Computed values

- LiSbSeS in Pm: r²SCAN energy of formation -0.73 eV per atom
- zirconium oxide ZrO2 in P42/nmc, (100) face, thickness t = 5.4 Å: HSE06@PBE ionization potential 5.87 eV
- rutile HfO2 in P42/mnm, (100) surface, 7.2 Å film: MACE-MPA-0+D3(BJ) (machine-learned potential) surface energy 1.46 J/m²
- Ti2HfCN2 in I4/mmm, V substituting for Ti, 1 in 10: GGA-PBE density of states within about 0.4 eV of the Fermi level 0.374 states/eV per atom, spin polarisation near the Fermi level 2.38 %, net spin moment of the cell 0.810 μB, largest spin moment on one atom 0.860 μB